Simulation summary

According to r²SCAN on r²SCAN+rVV10 geometries, one Ne atom in low-density amorphous SiO2 (bottleneck geometry for a single cell: centre to nearest atom of the empty glass 2.93 Å, shortest guest–glass separation Ne···O 2.95 Å) (remark: not checked against measurements; the glass is a bond-switching model; a lower path may be missing; the top is approximate, as no saddle converged) has an E_a for permeation (highest transition state on the easiest route through the glass vs. the free gas) of -0.02 eV and a percolation barrier for diffusion through the glass, measured from the deepest site of 0.02 eV.
At the rev-vdW-DF2 on r²SCAN+rVV10 geometries level, one He atom in SiOCN (amorphous, 11 at% H, model formula Si40O40N18C10H14) (bottleneck of one cell, ring = 7 Si + 2 N + 5 O, d(bottleneck center–nearest atom) = 1.76 Å in the unperturbed host, guest–host d_min = 2.18 Å for He···O) (remark: not checked against measurements; the glass is a bond-switching model) shows an E_a for permeation (highest transition state on the easiest route through the glass vs. the free gas) of 0.68 eV and a percolation barrier for diffusion through the glass, measured from the deepest site of 0.74 eV.
According to r²SCAN on r²SCAN+rVV10 geometries, one H2 molecule in phosphosilicate glass (PSG) with P:Si = 1:8 (Si32P4O74 model) (bottleneck of one cell, ring = 7 Si + 1 P + 8 O, d(bottleneck center–nearest atom) = 2.16 Å in the unperturbed host, guest–host d_min = 2.18 Å for H···O) (remark: not checked against measurements; the glass is a bond-switching model) has an E_a for permeation (highest transition state on the easiest route through the glass vs. the free gas) of 0.44 eV and a percolation barrier for diffusion through the glass, measured from the deepest site of 0.48 eV.
At the r²SCAN+rVV10 level, one H2 molecule in a-Al3O3N (bottleneck of one cell, ring = 4 Al + 1 N + 3 O, d(bottleneck center–nearest atom) = 0.94 Å in the unperturbed host, guest–host d_min = 1.60 Å for H···O) (remark: not checked against measurements; a learned potential made the glass; bonds of the glass change; for the intact gas, which may also react with the glass) shows an E_a for permeation (highest transition state on the easiest route through the glass vs. the free gas) of 2.41 eV, a percolation barrier for diffusion through the glass, measured from the deepest site of 2.06 eV and a ZPE correction to the activation energy of permeation of 0.22 eV.